Computed values

Crystal, Space group, System, Theory, "Closest nickel–germanium distance, charge state 0 [angstrom]", Magnitude of the Ni displacement from its lattice site for defect charge 0 [angstrom], "Closest nickel–germanium distance, charge state -1 [angstrom]", Magnitude of the Ni displacement from its lattice site for defect charge -1 [angstrom], "Closest nickel–germanium distance, charge state -2 [angstrom]", Magnitude of the Ni displacement from its lattice site for defect charge -2 [angstrom]
zinc blende Ge₀.₅Si₀.₅, F4̄3m, Ni_Si center, HSE06, 2.27, 0.21, 2.28, 0.14, 2.28, 0.13
diamond-cubic Ge, Fd3̄m, Ni_Ge center, r2SCAN, 2.25, 0.16, 2.24, 0.10, 2.22, 0.04